Simulation summary

We ran HSE06 ΔSCF on r2SCAN geometries on a nearest-neighbor Cl_O–F_O pair in monoclinic O2Zr [No. 14] (charge +2, on the O site with 3 Zr at 2.05 to 2.16 Å, atom: Zr with 5 O at 2.01 to 2.27 Å, 1 F at 2.43 Å and 1 Cl at 2.44 Å, 2.4 Å from the defect) (remark: such values missed their lab check, which had only other elements) and found that its Zr 3d binding energy shift with respect to the pristine bulk is 0.55 eV.